DFT results

[DFT-r2SCAN] monoclinic barium thorium copper selenide Ba2ThCu2Se5 (C2/m), neutral Cu-on-Se antisite defect (site 1 of 3), periodic cell with 30 atoms (remark: doubtful): total spin moment per cell = 0.500 Bohr magnetons, largest on-site spin moment = 0.032 Bohr magnetons